Calculated properties

rhombohedral AlAs6Ga5 [R3, No. 146] by GFN1-xTB (tight binding) -> lowest Γ-point phonon frequency excluding acoustic modes (imaginary reported as negative) 45.91 cm-1
Mg2PdAg [P4/mmm] by GGA-PBEsol -> lowest Γ-point phonon frequency excluding acoustic modes (imaginary reported as negative) 101.5 cm-1
BiI3, isolated sheet by GGA-PBE -> lowest Γ-point phonon frequency excluding acoustic modes (imaginary reported as negative) 25.77 cm-1
rhombohedral GaO4ScZn [R3m, No. 160] by PBEsol+D3(BJ) -> lowest Γ-point phonon frequency excluding acoustic modes (imaginary reported as negative) 99.86 cm-1
tetragonal AgCu2N [P4/mmm, No. 123] by PET-OMat-S (machine-learned potential) -> lowest Γ-point phonon frequency excluding acoustic modes (imaginary reported as negative) 61.53 cm-1
PbGe3 [P-6m2] by GGA-PBE -> lowest Γ-point phonon frequency excluding acoustic modes (imaginary reported as negative) 23.23 cm-1
rhombohedral AlBN2 [R3m, No. 160] by GGA-PBE -> lowest Γ-point phonon frequency excluding acoustic modes (imaginary reported as negative) 304.5 cm-1
tetragonal Al3As2P [I-4m2, No. 119] by PET-OMAD-S (machine-learned potential) -> lowest Γ-point phonon frequency excluding acoustic modes (imaginary reported as negative) 83.04 cm-1